AsHf₂Ti₂ in P-3m1, trigonal was studied in LAK, where its formation energy equals -0.16 eV/atom.

Within PBEsol, Bi₃Ga₃Se₅Te in Cm, monoclinic is found to have a formation energy of -0.31 eV/atom.

CsNa₂RbTe₄Ti in P2, monoclinic was studied in PET-MAD-S 1.6+D3(BJ) (machine-learned potential), where its formation energy equals -1.12 eV/atom.

Within mBEEF, ordered Ta₀.₆Nb₀.₄ in I4/mmm, tetragonal is found to have a formation energy of 0.00 eV/atom.

Li3SbSe2S2 in Fmm2 was studied in HSE06, where its formation energy equals -0.91 eV/atom.

Within PBEsol, GeO₈Ti₃ in C2/m, monoclinic is found to have a formation energy of -2.75 eV/atom.

Sb₃ScSe₄Te₂ in Pm, monoclinic was studied in LDA, where its formation energy equals -0.50 eV/atom.

H₆IrPbRb in F-43m, cubic was studied in SevenNet-0 (machine-learned potential), where its formation energy equals -0.20 eV/atom.

strontium digermanide in R-3m, rhombohedral was studied in rev-vdW-DF2 (remark: doubtful: it includes the strain energy of another functional's geometry), where its formation energy equals -0.51 eV/atom.

B₂InMo₄P in P-6m2, hexagonal was studied in HSE06, where its formation energy equals -0.34 eV/atom.

Within rVV10, TiWSSe3 in P3m1 is found to have a formation energy of -0.79 eV/atom.

C₆MoNb₂TaTi₂ in C2, monoclinic was studied in PET-OMat-S (machine-learned potential), where its formation energy equals -0.61 eV/atom.

TaPd2Zn in P4/mmm was studied in r2SCAN, where its formation energy equals -0.45 eV/atom.

Cs₂Te₅ in C2/m, monoclinic was studied in vdW-DF3-opt2, where its formation energy equals -0.60 eV/atom.

Within PET-MAD-S 1.6+D3(BJ) (machine-learned potential), K₂RbS₆Sc₃ in Cm, monoclinic is found to have a formation energy of -2.12 eV/atom.

Within MS0, NaCaBi in F-43m is found to have a formation energy of -0.67 eV/atom.